{"formula": "OH-terminated amorphous SiO2 (4.1 OH nm⁻²)", "case": "tricarbonyl(trimethylenemethane)ruthenium adsorbed on a full inhibitor layer of (dimethylamino)dimethyl(3,3,3-trifluoropropyl)silane (bound by SiMe2(C2H4CF3)(NMe2) + H* → SiC5H10F3* + C2H7N; 2.1 per nm²), 1.45 nm² cell", "xc": "transition-state theory on HSE06-D3(BJ)//r2SCAN+rVV10", "remark": "not checked against measurements; one patch of a glass that a learned potential made; the slab has a lower form; with estimated vibrations", "log10 k_des (k_des in s⁻¹) for desorption of the intact molecule at 150 °C": 12.1}
{"formula": "OH-terminated amorphous HfO2 (6.7 OH nm⁻²)", "case": "ZrCl4 adsorbed on a full inhibitor layer of aniline (bound by aniline + OH* → C6H6N* + H2O; 4.2 per nm²), 1.19 nm² cell", "xc": "transition-state theory on rev-vdW-DF2//r2SCAN+rVV10", "remark": "not checked against measurements; one patch of a glass that a learned potential made; with estimated vibrations", "log10 k_des (k_des in s⁻¹) for desorption of the intact molecule at 150 °C": 12.8}
{"formula": "bare Ru(0001)", "case": "tris(tert-butoxy)(hydroxy)silane adsorbed on a full inhibitor layer of butanethiol (bound by BuSH → C4H9S* + ½ H2; 5.7 per nm²), less one molecule per cell,, 1.57 nm² cell", "xc": "transition-state theory on optB88-vdW//r2SCAN+rVV10", "remark": "not checked against measurements; with estimated vibrations", "log10 k_des (k_des in s⁻¹) for desorption of the intact molecule at 150 °C": 8.6, "log10 k_des (k_des in s⁻¹) for desorption of the intact molecule at 250 °C": 10.8, "log10 k_des (k_des in s⁻¹) for desorption of the intact molecule at 350 °C": 12.2}
{"formula": "bare Cu(111)", "case": "MoO2Cl2 adsorbed on a full inhibitor layer of butanethiol (bound by BuSH → C4H9S* + ½ H2; 6.1 per nm²), less one molecule per cell,, 1.48 nm² cell", "xc": "transition-state theory on optB88-vdW//r2SCAN+rVV10", "remark": "not checked against measurements; the inhibitors move aside, over an unknown barrier; with estimated vibrations", "log10 k_des (k_des in s⁻¹) for desorption of the intact molecule at 400 °C": 10.9, "log10 k_des (k_des in s⁻¹) for desorption of the intact molecule at 550 °C": 12.1}
{"formula": "TiN(111) with a full monolayer of O at the next-layer N lattice sites and 1/3 ML H bonded to O", "case": "bis(ethylcyclopentadienyl)ruthenium adsorbed on a full inhibitor layer of 3-hexyne (bound by hexyne + H* → C6H11*; 3.1 per nm²), 1.62 nm² cell", "xc": "transition-state theory on rev-vdW-DF2//r2SCAN+rVV10", "remark": "not checked against measurements; with estimated vibrations", "log10 k_des (k_des in s⁻¹) for desorption of the intact molecule at 150 °C": 12.7}
{"formula": "W (110), bare", "case": "tricarbonyl(trimethylenemethane)ruthenium adsorbed on a full inhibitor layer of butanal (bound by butanal → C4H7O* + ½ H2; 4.0 per nm²), less one molecule per cell,, 1.48 nm² cell", "xc": "transition-state theory on rev-vdW-DF2//r2SCAN+rVV10", "remark": "not checked against measurements; it binds more strongly between the inhibitors; with estimated vibrations", "log10 k_des (k_des in s⁻¹) for desorption of the intact molecule at 150 °C": 8.9, "log10 k_des (k_des in s⁻¹) for desorption of the intact molecule at 250 °C": 11.1, "log10 k_des (k_des in s⁻¹) for desorption of the intact molecule at 350 °C": 12.5}